The reaction Nb-O + HF → Nb-F + H-O of one molecule with one Nb-O bond in Nb2O5 glass (mean over 3 typical bonds) was studied in r2SCAN+rVV10 (remark: barely checked against measurements; a learned potential made the glass; probably about 0.2 eV too low, to judge by coupled cluster on molecules; the search is unsure in glasses with a metal; many such bonds gave no path; at some sites the attacked bond doesn't fully break; at some sites a higher saddle may lie on the way), where its saddle-point energy (isolated molecule + pristine glass taken as zero) equals 0.21 eV.